DFT results

Within HSE06, interstitial In (In_i) diffusion in zinc-blende ZnS (3+ charge state) (remark: In r2SCAN a form with the displaced host atom further from the guest, or the host further rearranged, lies up to 0.3 eV below the lowest compact form) is found to have a migration energy (Em) for three-dimensional transport of 1.60 eV.
Interstitial Cu in Be2C (Fm-3m) (in the growth that favours it most) was studied in r²SCAN with HSE06 band edges, where its formation energy (charge +1, Fermi level at VBM) equals 5.52 eV and its formation energy (charge 0, Fermi level at VBM) equals 7.41 eV.
a 4H-Ge(0001) slab (Ge termination above Ge, pattern: 1 of 2 that end so, from the bulk band edges) was studied in r²SCAN, where its CBM depth below vacuum equals 4.45 eV. In experiments on Ge (Fd-3m), the electron affinity is 4.13 eV (300 K).
A random alloy of La0.75Y0.25ScO3 (Pnma) was studied in r²SCAN, where its heat of formation equals -3.83 eV per atom.
A native Te interstitial (Te_i) in tetragonal In2TeSe4 (I4/m) was studied in r²SCAN+rVV10 with HSE06 band edges, where its charge-state transition level (4+/3+) referenced to the VBM equals 0.48 eV, its charge-state transition level (4+/3+) under the CBM equals 1.57 eV, its charge-state transition level (0/2−) referenced to the VBM equals 1.63 eV and its charge-state transition level (0/2−) under the CBM equals 0.42 eV.
Within r²SCAN with HSE06 band edges, Br on Se's site in PdSe (P42/mbc) (site 16i at 0.11 0.82 0.22) (remark: further charges may be stable) is found to have a charge-state transition level (1+/0) referenced to the VBM of 0.91 eV and a donor ionization energy (1+/0) of 0.01 eV.
Within r²SCAN+rVV10, a monoclinic TlNdP2S7(100) slab (P2_1/c) (Tl termination above 2 S, from the bulk band edges) (remark: 4f levels left out) is found to have an ionization potential (IP) of 6.09 eV.
A native Cu interstitial (Cu_i) in monoclinic Cu3PSe3S (Cm) was studied in r²SCAN with HSE06 band edges, where its charge-state transition level (1+/0) referenced to the VBM equals 0.91 eV and its donor ionization energy (1+/0) equals 0.22 eV.
a monoclinic Ca4GaNbO8(001) slab (P2_1/c) (O termination above O and CaO, from the bulk band edges) was studied in HSE06, where its CBM depth below vacuum equals 1.47 eV.
a tetragonal ScB4(111) slab (P4/mbm) (a half-occupied layer of Sc termination above 2 B) was studied in r²SCAN, where its surface energy equals 1.79 J m-2.
Within HSE06, a native O interstitial (O_i) in orthorhombic Ca2PdO4 (Pbam) (remark: further charges may be stable) is found to have an acceptor ionization energy (0/1−) of 2.16 eV and a charge-state transition level (0/1−) under the CBM of 0.28 eV.
As-site C (C_As) in cubic Al4SbAs3 (P-43m) was studied in HSE06, where its acceptor ionization energy (0/1−) equals 0.08 eV and its charge-state transition level (0/1−) under the CBM equals 1.28 eV.
Within r²SCAN+rVV10, a random mixed crystal of Hf0.257Zr0.743S2 (P-3m1) is found to have a ⟨dNN(Hf–S)⟩ of 2.54 Å and a ⟨dNN(Zr–S)⟩ of 2.56 Å.
Within DD-RSH-CAM, a native O interstitial (O_i) in monoclinic Bi2O2(SO4) (C2/c) is found to have a charge-state transition level (2+/0) referenced to the VBM of 0.86 eV, a charge-state transition level (2+/0) under the CBM of 3.94 eV, a charge-state transition level (0/2−) referenced to the VBM of 2.32 eV and a charge-state transition level (0/2−) under the CBM of 2.48 eV.
Ga-site Si (Si_Ga) in triclinic YAg2GaS4 (P1) (crystallographic site 1a located at 0.97, 0.58, 0.57) was studied in HSE06, where its charge-state transition level (1+/1−) referenced to the VBM equals 1.30 eV and its charge-state transition level (1+/1−) under the CBM equals 0.45 eV.
The (100) surface of KMgPO4·H2O (Pmn21) (ending in O over H, from the bulk band edges) was studied in HSE06, where its ionization potential (IP) equals 7.63 eV.